amorphous InZnO_x (In/Zn = 5/1), In atom (bonded to 5 O; to 4 O without the defect; 3.65 Å from the defect) at an O vacancy (charge +2; the missing O was bonded to 3 In; nearest metals In at 2.5 Å, In at 2.6 Å, In at 2.6 Å, In at 3.4 Å and In at 3.4 Å); r²SCAN (remark: such values missed their lab check, which had only other elements; a learned potential made the glass); nuclear quadrupole interaction constant C_Q(¹¹⁵In) 307 MHz; EFG tensor asymmetry 0.81
amorphous InGaZnO_x (In/Ga/Zn molar ratio 10/1/1), In atom (bonded to 5 O; 3.48 Å from the defect) at an O vacancy holding one H (charge -1; as H on metal; the missing O was bonded to 4 In; nearest metals In at 1.7 Å, In at 1.9 Å, In at 2.6 Å, In at 2.6 Å and In at 4.0 Å); LAK on r2SCAN geometries (remark: such values missed their lab check, which had only other elements; a learned potential made the glass; it may ionize in a larger cell; metals trap two of the electrons, and in HSE06 such forms are almost never as stable as charge +1); nuclear quadrupole interaction constant C_Q(¹¹⁵In) 139 MHz
amorphous InGaO_x (In/Ga = 3/1), In atom (neighbours O at 2.11, 2.16, 2.16, 2.20, 2.20 and 2.24 Å; nearest metal In at 3.17 Å; 2.71 Å from the defect) at interstitial H (charge +1; as a hydroxyl; nearest metals In at 2.5 Å, In at 2.7 Å, In at 2.9 Å, In at 3.0 Å and In at 3.1 Å); LAK on r2SCAN geometries (remark: such values missed their lab check, which had only other elements; a learned potential made the glass); nuclear quadrupole interaction constant C_Q(¹¹⁵In) -147 MHz; EFG tensor asymmetry 0.59
amorphous InZnO_x (In/Zn = 2/1), In atom (bonded to 5 O; 2.93 Å from the defect) at an O vacancy (charge +2; the missing O was bonded to 2 In and 1 Zn; nearest metals Zn at 1.5 Å, In at 2.1 Å, Zn at 2.7 Å, In at 2.9 Å and Zn at 3.1 Å); LAK on r2SCAN geometries (remark: such values missed their lab check, which had only other elements; a learned potential made the glass; the sign means little, as η is near 1); nuclear quadrupole interaction constant C_Q(¹¹⁵In) -237 MHz